DFT results

At the DFT (r2SCAN) level, TlAsO₂ (No. 57) shows a magnetization M of 0.00 μB per atom.

At the DFT (r2SCAN) level, RbK₂Cu₃As₂ (No. 166) shows a magnetization M of 0.00 μB per atom.

According to r2SCAN+rVV10, PS₂ (No. 4) has a magnetization M of 0.00 μB per atom.

According to DFT (r2SCAN), Ni₂O(PO₄) (No. 141) (remark: the magnetic order is undecided) has a magnetization M of 0.00 μB per atom.